First-principles data

Fe9Al2Zn (P-3m1, trigonal) by PBEsol+SOC (remark: doubtful: it includes the strain energy of another functional's geometry) -> energy of mixing from Fe3Zn and Fe3Al in the Pm-3m structure -0.297 meV/atom